When BaZnGa3 intermetallic (space group I4mm) is calculated with r²SCAN, the theoretical density is 6.19 g/cm3, the ΔE vs. competing phases is 13 meV atom⁻¹, the cohesive energy of the solid is 2.85 eV per atom and the total DOS at the Fermi energy is 0.39 per eV per atom.

We ran r2SCANh on Hg4 S1 Se1 Te2 (space group I-42m) and found that its mean atomic volume is 31.2 Å³/atom.

We ran r²SCAN on MgAg2Zn intermetallic (space group Fm-3m) and found that its magnetic moment per atom is 0.00 μB per atom.

We ran r2SCAN+U on the (110) face of MgMo2O4 (magnesium molybdenum oxide) (space group Fd-3m) (on: cation) and found that its adsorption energy of CO at a cation site is -1.58 eV.

We ran r²SCAN on the (100) surface of ZnSc2O4 (space group Fd-3m) and found that its ionization potential (IP) is 5.72 eV.

When the (10-1) surface of CuNbTe2 (space group P21/m) is calculated with r²SCAN, the workfunction is 4.59 eV.

When ScGaTe3 (space group Cmc21) is calculated with rev-vdW-DF2, the magnetic moment per atom is 0.00 μB per atom.

We ran r²SCAN on the (041) face of Th2FeB10 (thorium iron boride) (space group Pbam) (spin-unpolarized) and found that its γ_surf is 2.00 J m-2.